Simulation summary

compound & functional & remark & standard deviation over sites of the occupied Kohn-Sham level of H, charge -1 [eV] \\
\hline
hydrogen interstitial defect in a-In-Al-O, In/Al = 2/1 & HSE06 & a learned potential made the glass; probably too shallow; leaves out levels buried in the valence band & 0.20 \\
interstitial H in amorphous In-Mg-Zn oxide (In:Mg:Zn = 3:1:2) & DD-PBE0 & a learned potential made the glass; leaves out levels buried in the valence band & 0.13 \\